First-principles data

| crystal | method | remark | stretched Si-Cl bond length in the TS geometry (bond breaking) [angstrom] | magnitude of the TS imaginary frequency with the slab atoms held fixed [cm^-1] | net Bader charge on the adsorbate in the activated complex [e] | ΔE_ZPE‡ for the forward reaction [eV] |
|---|---|---|---|---|---|---|
| elementary step *SiH2Cl → *SiH2 + *Cl on the Si/Ti-terminated (131) facet of TiSi2 (C54 structure, a < b < c) | rev-vdW-DF2 | - | 2.74 | 109 | -0.81 | -0.01 |
| *SiCl2 → *SiCl + *Cl on TaSi2(10-12) (Si-terminated) | rev-vdW-DF2 | the saddle is mainly another motion than the bond's breaking | 2.16 | 34 | -0.30 | 0.00 |